Calculated properties

When Na4BaAs2 (space group R-3m) is calculated with PBEsol, the elastic stiffness constant C13 is 13.44 GPa, the elastic stiffness constant C33 is 44.38 GPa, the elastic stiffness constant C44 is 15.41 GPa, the Poisson's ratio (Voigt–Reuss–Hill average) is 0.240, the longitudinal wave speed cL in a polycrystal is 3.901 km/s and the speed of sound (shear waves, polycrystal) is 2.282 km/s.
When TiSiC2 (space group P-4m2) is calculated with PBEsol, the elastic stiffness constant C13 is 139.0 GPa, the elastic stiffness constant C33 is 302.2 GPa, the elastic stiffness constant C44 is 47.26 GPa, the Poisson's ratio (Voigt–Reuss–Hill average) is 0.363, the longitudinal wave speed cL in a polycrystal is 8.639 km/s and the speed of sound (shear waves, polycrystal) is 4.003 km/s.
When Sr2TeH2 (space group I4/mmm) is calculated with PBEsol, the elastic stiffness constant C13 is 23.26 GPa, the elastic stiffness constant C33 is 53.85 GPa, the elastic stiffness constant C44 is 22.63 GPa, the Poisson's ratio (Voigt–Reuss–Hill average) is 0.246, the longitudinal wave speed cL in a polycrystal is 3.915 km/s and the speed of sound (shear waves, polycrystal) is 2.271 km/s.
When Ti2Au (space group I4/mmm) is calculated with LDA, the elastic stiffness constant C13 is 155.5 GPa, the elastic stiffness constant C33 is 187.2 GPa, the elastic stiffness constant C44 is 99.43 GPa, the Poisson's ratio (Voigt–Reuss–Hill average) is 0.352, the longitudinal wave speed cL in a polycrystal is 4.835 km/s and the speed of sound (shear waves, polycrystal) is 2.308 km/s.
We ran PBEsol on MoFe2InN (space group P4/mmm) and found that its elastic stiffness constant C13 is 109.5 GPa, its elastic stiffness constant C33 is 504.3 GPa, its elastic stiffness constant C44 is 93.99 GPa, its largest atomic spin magnetic moment is 1.866 μB, its Poisson's ratio (Voigt–Reuss–Hill average) is 0.279 and its longitudinal wave speed cL in a polycrystal is 6.429 km/s.
We ran PBEsol on LuAg2GaS4 (space group I-4) and found that its elastic stiffness constant C13 is 61.63 GPa, its elastic stiffness constant C33 is 86.85 GPa, its elastic stiffness constant C44 is 14.37 GPa, its Poisson's ratio (Voigt–Reuss–Hill average) is 0.411, its longitudinal wave speed cL in a polycrystal is 3.935 km/s and its speed of sound (shear waves, polycrystal) is 1.531 km/s.
We ran GFN1-xTB (tight binding) on AlB4P3As2 (space group R3m) and found that its elastic stiffness constant C13 is 54.84 GPa, its elastic stiffness constant C33 is 297.1 GPa, its elastic stiffness constant C44 is 56.83 GPa, its Poisson's ratio (Voigt–Reuss–Hill average) is 0.237, its empirically estimated Vickers hardness is 12.21 GPa and its longitudinal wave speed cL in a polycrystal is 7.982 km/s.
When Sc3InAl2N6 (space group P-3m1) is calculated with PBEsol, the elastic stiffness constant C13 is 100.8 GPa, the elastic stiffness constant C33 is 449.5 GPa, the elastic stiffness constant C44 is 116.9 GPa, the Poisson's ratio (Voigt–Reuss–Hill average) is 0.247, the longitudinal wave speed cL in a polycrystal is 8.791 km/s and the speed of sound (shear waves, polycrystal) is 5.095 km/s.